Simulation summary

## diamond cubic silicon, complex of a substitutional tin atom and nitrogen at an interstitial site (Sn_{Si}–N_{i}), charge 0, spin 1/2, about Cs symmetry, nucleus: Si with 1 N at 1.76 Å, 3 Si at 2.32 to 2.65 Å and 1 Sn at 2.63 Å, 2.65 Å from the atom with the most spin
DD-PBE0 on HSE06 geometries results
remark: sensitive to the k-mesh
net spin on the atom (in its Voronoi cell): 0.038 electrons

## alpha-quartz silicon dioxide in P3_221, complex of hydrogen at an interstitial site and an oxygen self-interstitial (H_{i}–O_{i}), charge 0, spin 1/2, about C1 symmetry, nucleus: Si with 4 O at 1.60 to 1.61 Å, 2.9 Å from the atom with the most spin
HSE06 hybrid DFT results
net spin on the atom (in its Voronoi cell): -0.001 electrons
net p spin on the atom (in its PAW sphere): -0.001 electrons

## m-hafnia, nickel at an interstitial site (Ni_{i}), charge +1, spin 1/2, about Ci symmetry, nucleus: Hf with 7 O at 2.05 to 2.22 Å, 2.93 Å from the atom with the most spin, mean of 2 alike
PBEsol on HSE06 geometries results
net spin on the atom (in its Voronoi cell): -0.002 electrons

## bixbyite indium(III) oxide in Ia-3, indium-site vacancy (V_{In}), charge +1, spin 1, on the In site with 6 O at a mean 2.19 Å, about C1 symmetry, nucleus: In with 6 O at 2.07 to 2.29 Å, 2.29 Å from the atom with the most spin
DD-PBE0 on HSE06 geometries results
remark: a lower, rearranged state exists; the state is in doubt
net spin on the atom (in its Voronoi cell): -0.004 electrons

## 4H-SiC in P63mc, interstitial N next to interstitial O, 4H polytype, charge +2, spin 1/2, about Cs symmetry, nucleus: C with 1 N at 1.39 Å and 3 Si at 1.85 to 1.97 Å, 1.39 Å from the atom with the most spin
r²SCAN on HSE06 geometries results
net spin on the atom (in its Voronoi cell): 0.102 electrons

## zinc-blende SiGe in F-43m, Cu on Si's site, an ordered alloy, charge 0, spin 1/2, about Cs symmetry, nucleus: Si with 4 Ge at 2.40 to 2.41 Å, 5.99 Å from the atom with the most spin
PBEsol on HSE06 geometries results
remark: not the lowest state that a search found; not HSE06's ground state; probably depends on the cell's size; a mean over unlike nuclei or directions; sensitive to the k-mesh
net spin on the atom (in its Voronoi cell): 0.037 electrons

## beta-silicon nitride, carbon at an interstitial site (C_{i}), charge +3, spin 1/2, about Cs symmetry, nucleus: Si with 4 N at 1.72 to 1.75 Å, 4.32 Å from the atom with the most spin
DD-PBE0 on HSE06 geometries results
net spin on the atom (in its Voronoi cell): 0.006 electrons

## monoclinic ZrO2 in P21/c, vacancy of O next to a vacancy of O, charge +1, spin 1/2, on the O site with 4 Zr at a mean 2.21 Å and the O site with 3 Zr at a mean 2.09 Å, about C1 symmetry, nucleus: Zr with 7 O at 2.05 to 2.28 Å, 6.3 Å from the atom with the most spin
r²SCAN on HSE06 geometries results
net spin on the atom (in its Voronoi cell): 0.004 electrons

## diamond-cubic germanium, monovacancy (V_{Ge}), at the measured lattice, charge -1, spin 1/2, about Cs symmetry, nucleus: Ge with 3 Ge at 2.51 to 2.53 Å, 3.35 Å from the atom with the most spin
PBEsol on HSE06 geometries results
remark: probably depends on the cell's size; sensitive to the k-mesh
net spin on the atom (in its Voronoi cell): 0.009 electrons